First-principles data

* gas-phase reaction AsH2Cl → AsH + HCl: CCSD(T)//PBE0-D3(BJ) (remark: not checked against measurements; the products need a change of spin) single-step barrier height in enthalpy at 298 K 231.2 kJ/mol
* gas-phase reaction Mo(cyclo[CH2CHCHCHCHCHCH])(CO)2 + C6H5OH → MoH(cyclo[CH2CHCHCHCHCHCH])(OC6H5)(CO)2, second reactant: a molecular model of a phenolic hydroxyl; surface modeled: an oxidised carbon mask, or a resist: PBE0-D3(BJ)//ωB97X-D3(BJ) (remark: not checked against measurements) singlet TS enthalpy relative to isolated reactants (T = 298 K) -4.1 kJ/mol
* gas-phase ligand exchange MoH2Cp2 + Al(CH3)2Cl → MoHCp2Cl + AlH(CH3)2: ωB97M-V//ωB97X-D3(BJ) (remark: not checked against measurements; the saddle lies below the separated products) singlet TS enthalpy relative to isolated reactants (T = 298 K) 90.1 kJ/mol
* the gas-phase reaction In(NEt2)3 + NH3 → In(NH2)(NEt2)2 + HNEt2: r2SCAN-D4//PBE0-D3(BJ) (remark: not checked against measurements; the saddle lies below the separated products; the reactants first form a complex; the barrier from the reactants' complex may be much higher) enthalpy of activation at 298 K (one step, relative to separated reactants) -36.3 kJ/mol
* gas-phase reaction GeMe3(OiPr) → GeHMe3 + Me2CO: r2SCAN-D4//PBE0-D3(BJ) (remark: not checked against measurements) single-step barrier height in enthalpy at 298 K 231.5 kJ/mol
* gas-phase protolysis Ni(CH2CHCH2)Cp + HI → Ni(CH2CHCH2)I + CpH: r2SCAN-D4//ωB97X-D3(BJ) (remark: the same calculation in ωB97M-V missed its lab check on activation energies; the saddle lies below the separated products) singlet TS enthalpy relative to isolated reactants (T = 298 K) 13.5 kJ/mol
* gas-phase reaction Ti(NMe2)3(OMe) → TiH(NMe2)3 + HCHO: CCSD(T)//PBE0-D3(BJ) (remark: not checked against measurements; the saddle lies below the separated products) single-step barrier height in enthalpy at 298 K 242.8 kJ/mol
* gas-phase reaction AlH2Br → AlBr + H2: RPBE//PBE0-D3(BJ) (remark: the same calculation in ωB97M-V missed its lab check on main-group barriers) activation enthalpy of an individual reaction step at 298 K 274.7 kJ/mol
* gas-phase reaction InCl2(OEt) → InCl2(OH) + C2H4: PBE0-D3(BJ) (remark: not checked against measurements) single-step barrier height in enthalpy at 298 K 236.5 kJ/mol, single-step entropy of activation, ΔS‡, at 298 K and 1 bar 4 J/(mol K)
* gas-phase reaction Zr(N(CH3)2)4 → ZrH(N(CH3)2)3 + CH3NCH2: rev-vdW-DF2//PBE0-D3(BJ) (remark: the same calculation in ωB97M-V missed its lab check on main-group barriers; the saddle lies below the separated products) activation enthalpy of an individual reaction step at 298 K 160.4 kJ/mol
* gas-phase protolysis Ru(C2H5)Cp(CO)2 + CH3OH → Ru(C2H5)(CH3O)(CO)2 + CpH: r2SCAN-D4//ωB97X-D3(BJ) (remark: the same calculation in ωB97M-V missed its lab check on activation energies; the saddle lies below the separated products; part of the path wasn't followed, so the barrier may be higher) singlet TS enthalpy relative to isolated reactants (T = 298 K) 99.1 kJ/mol
* gas-phase silylation Cu(dmap)2 + SiH4 → Cu(SiH3)(dmap) + Hdmap, Hdmap: 1-dimethylamino-2-propanol, dmap: 1-dimethylamino-2-propoxide: ωB97M-V//ωB97X-D3(BJ) (remark: not checked against measurements; the saddle lies below the separated products) activation enthalpy at 298 K relative to the separated reactants on the doublet surface 92.3 kJ/mol
* gas-phase protolysis CoCp2 + CH3OH → Co(CH3O)Cp + CpH: PBE0-D3(BJ)//ωB97X-D3(BJ) (remark: the same calculation in ωB97M-V missed its lab check on activation energies; the saddle lies below the separated products) enthalpy of activation at 298 K relative to the separated reactants on the quartet path 58.8 kJ/mol
* gas-phase reaction cyclo[CH2CH2CH2CH2CH2] → cyclo[CH2CH2CH2CHCH] + H2: RPBE//PBE0-D3(BJ) (remark: the same calculation in ωB97M-V missed its lab check on main-group barriers) activation enthalpy of an individual reaction step at 298 K 439.8 kJ/mol
* gas-phase reaction IrCl(PF3)2 + NH3 → Ir(NH2)(PF3)2 + HCl: CCSD(T)//PBE0-D3(BJ) (remark: not checked against measurements; the saddle lies below the separated products; the barrier from the reactants' complex may be much higher) enthalpy of activation at 298 K (one step, relative to separated reactants) 52.1 kJ/mol
* gas-phase reaction P(NMe2)3 + HF → PF(NMe2)2 + HNMe2: PBE0-D3(BJ) (remark: not checked against measurements; the barrier from the reactants' complex may be much higher) enthalpy of activation at 298 K (one step, relative to separated reactants) 62.7 kJ/mol, entropy of activation at 298 K and 1 bar (elementary step, from separated reactants) -147 J/(mol K)
* the gas-phase reaction ZrCp2Me2 + H2O → ZrCpMe2(OH) + CpH: ωB97M-V//PBE0-D3(BJ) (remark: not checked against measurements; the barrier from the reactants' complex may be much higher) enthalpy of activation at 298 K (one step, relative to separated reactants) 99.5 kJ/mol, Gibbs free energy of activation at 298 K and 1 bar (one step, relative to separated reactants) 142 kJ/mol, Gibbs free energy of activation at 500 K and 1 bar (one step, relative to separated reactants) 171 kJ/mol, Gibbs free energy of activation at 700 K and 1 bar (one step, relative to separated reactants) 200 kJ/mol
* gas-phase reaction PEt3 → PHEt2 + C2H4: ωB97M(2)//PBE0-D3(BJ) (remark: not checked against measurements) single-step barrier height in enthalpy at 298 K 310.1 kJ/mol
* gas-phase reaction Ti(iPr)(NMe2)3 → TiH(NMe2)3 + propene: ωB97M-V//PBE0-D3(BJ) (remark: not checked against measurements) single-step barrier height in enthalpy at 298 K 146.6 kJ/mol, ΔG‡ (298 K, 1 bar), one step 151 kJ/mol, ΔG‡ (500 K, 1 bar), one step 153 kJ/mol, ΔG‡ (700 K, 1 bar), one step 156 kJ/mol
* gas-phase reaction SiMe3Cl + H2O → SiMe2Cl(OH) + CH4: r2SCAN-D4//PBE0-D3(BJ) (remark: not checked against measurements; the barrier from the reactants' complex may be much higher) enthalpy of activation at 298 K (one step, relative to separated reactants) 166.4 kJ/mol
* the gas-phase reaction SiPh(OMe)3 + HF → SiPhF(OMe)2 + MeOH: ωB97M-V//PBE0-D3(BJ) (remark: not checked against measurements; the barrier from the reactants' complex may be much higher) enthalpy of activation at 298 K (one step, relative to separated reactants) 45.3 kJ/mol, Gibbs free energy of activation at 298 K and 1 bar (one step, relative to separated reactants) 95 kJ/mol, Gibbs free energy of activation at 500 K and 1 bar (one step, relative to separated reactants) 128 kJ/mol, Gibbs free energy of activation at 700 K and 1 bar (one step, relative to separated reactants) 161 kJ/mol
* gas-phase reaction Si(OMe)4 + HF → SiF(OMe)3 + MeOH: CCSD(T)//PBE0-D3(BJ) (remark: not checked against measurements; the barrier from the reactants' complex may be much higher) enthalpy of activation at 298 K (one step, relative to separated reactants) 60.3 kJ/mol
* gas-phase reaction MoO2Br2 + cyclo[OSiH2OSiH2] → MoO2(OSiH2OSiH2Br)Br, second reactant: a molecular model of a siloxane ring of two Si; surface modeled: silica: r2SCAN-D4//ωB97X-D3(BJ) (remark: not checked against measurements) singlet TS enthalpy relative to isolated reactants (T = 298 K) -0.6 kJ/mol
* gas-phase reaction Hf(N(CH3)2)4 + cyclo[NHSiH2NHSiH2] → Hf(cyclo[NSiH2NHSiH2])(N(CH3)2)3 + HN(CH3)2, second reactant: a molecular model of a silazane ring of two Si; surface modeled: silicon nitride: ωB97M-V//ωB97X-D3(BJ) (remark: not checked against measurements; a structure keeps a stray imaginary mode) singlet TS enthalpy relative to isolated reactants (T = 298 K) -10.2 kJ/mol
* gas-phase reaction TiI4 + H2 → TiHI3 + HI: r2SCAN-D4//PBE0-D3(BJ) (remark: not checked against measurements; the saddle lies below the separated products) enthalpy of activation at 298 K (one step, relative to separated reactants) 164.4 kJ/mol
* the gas-phase reaction Si(OCH3)3(CH2CH2CH3) + Si(OH)3(Si(OH)3) → Si(OCH3)2(Si(OH)3)(CH2CH2CH3) + Si(OH)3(OCH3), second reactant: a molecular model of an oxygen vacancy, which is an Si-Si bond; surface modeled: silica: r2SCAN-D4//ωB97X-D3(BJ) (remark: not checked against measurements) singlet TS enthalpy relative to isolated reactants (T = 298 K) 113.8 kJ/mol
* gas-phase reaction AlH2Et → AlH + C2H6: r2SCAN-D4//PBE0-D3(BJ) (remark: not checked against measurements) single-step barrier height in enthalpy at 298 K 215.1 kJ/mol
* gas-phase reaction Pb(OMe)2 → PbH(OMe) + HCHO: ωB97M-V (remark: not checked against measurements; the saddle lies below the separated products) single-step barrier height in enthalpy at 298 K 122.7 kJ/mol, ΔG‡ (298 K, 1 bar), one step 125 kJ/mol, ΔG‡ (500 K, 1 bar), one step 126 kJ/mol, ΔG‡ (700 K, 1 bar), one step 126 kJ/mol, single-step entropy of activation, ΔS‡, at 298 K and 1 bar -9 J/(mol K)
* gas-phase reaction GaH2(OtBu) → GaH2(OH) + Me2C=CH2: ωB97M-V//PBE0-D3(BJ) (remark: not checked against measurements) single-step barrier height in enthalpy at 298 K 248.5 kJ/mol, ΔG‡ (298 K, 1 bar), one step 244 kJ/mol, ΔG‡ (500 K, 1 bar), one step 242 kJ/mol, ΔG‡ (700 K, 1 bar), one step 239 kJ/mol
* gas-phase reaction InMe3 + H2S → InMe2(SH) + CH4: r2SCAN-D4//PBE0-D3(BJ) (remark: not checked against measurements; the barrier from the reactants' complex may be much higher) enthalpy of activation at 298 K (one step, relative to separated reactants) 14.2 kJ/mol
* Ga(C₂H₅)₃ + CH₃OH → Ga(C₂H₅)₂(CH₃O) + C₂H₆ (gas-phase protonolysis): PBE0-D3(BJ)//ωB97X-D3(BJ) (remark: the same calculation in ωB97M-V missed its lab check on activation energies) singlet TS enthalpy relative to isolated reactants (T = 298 K) 22.8 kJ/mol
* gas-phase reaction W(OiPr)6 + NH3 → W(NH2)(OiPr)5 + iPrOH: r2SCAN-D4//PBE0-D3(BJ) (remark: not checked against measurements; the barrier from the reactants' complex may be much higher) enthalpy of activation at 298 K (one step, relative to separated reactants) 112.5 kJ/mol